{"compound": "Ba2SrIn2Sb4", "space_group": "C2/m", "method": "r2SCAN+rVV10", "states at the Fermi level [per eV per atom]": 0.095}
{"compound": "TlRe3Se4Cl2", "space_group": "P-1", "method": "r2SCAN+rVV10 shifted to the HSE06 gap", "refractive index at 589 nm (at 18° from c)": 3.17, "refractive index at 589 nm (at 39° from b)": 3.29, "refractive index at 589 nm (at 13° from a)": 3.52}
{"compound": "NiPt(BO3)2", "space_group": "R-3", "method": "r2SCAN+U", "bulk over shear modulus": 1.97, "longitudinal sound speed [km/s]": 6.85, "transverse sound speed [km/s]": 3.77, "mean sound speed [km/s]": 4.20, "Debye temperature [K]": 600, "minimum lattice thermal conductivity [W/(m K)]": 1.8}
{"compound": "ZnMo2O4", "space_group": "P-1", "method": "r2SCAN+U", "volume [Å³ per atom]": 12.8}
{"compound": "Pb2UO5", "space_group": "C2/c", "method": "r2SCAN meta-GGA", "nearest neighbours (U–O) [Å]": 2.03, "nearest neighbours (Pb–O) [Å]": 2.38}
{"compound": "Rb3Sc3NpS8", "space_group": "R-3m", "method": "r2SCAN+rVV10", "mean Bader basin volume (Rb) [Å³]": 27.2, "mean Bader basin volume (Sc) [Å³]": 10.3, "mean Bader basin volume (Np) [Å³]": 18.7, "mean Bader basin volume (S) [Å³]": 31.3}
{"compound": "NiMn2Te3", "space_group": "P2_1/m", "method": "r2SCAN+rVV10", "net moment [μB per atom]": 0.00}
{"compound": "C7H6AgNO2", "space_group": "Pna2_1", "method": "r2SCAN+rVV10 shifted to the HSE06 gap", "onset of direct absorption at 1 per μm [eV]": 3.86, "calculated onset above band gap [eV]": 0.18, "onset of direct absorption at 10 per μm [eV]": 4.01, "direct absorption at 589 nm [per μm]": 0.00, "efficiency of an ideal solar cell 0.5 μm thick by direct absorption [%]": 0.3}